Calculated properties

wurtzite AlN(0001) thin-film capacitor with its top and bottom Mo(110) electrodes shorted together, 8 cation planes thick, bcc Mo strained to fit the film, abrupt single-domain model, polarized from bottom to top, with one N moved from the film's outermost layer into the electrode at the bottom interface, one per 42 Å², neutral cell by LDA on r2SCAN+rVV10 geometries (remark: not checked against measurements; includes the electrode's rearranging) → net energy of relocating that N atom into the electrode 2.53 eV